Crystal; Space group; System; Method; Nearest-neighbor Ti-N distance (charge state +3) [Å]; Nearest-neighbor Ti-N distance (charge state +2) [Å]; Nearest-neighbor Ti-N distance (charge state +1) [Å]; Nearest-neighbor Ti-C distance (charge state 0) [Å]; Nearest-neighbor Ti-N distance (charge state -1) [Å]; Nearest-neighbor Ti-C distance (charge state -2) [Å]
Si₂CN₄; Aea2; Ti interstitial; r²SCAN; 2.11; 2.20; 2.04; 2.06; 2.10; 2.06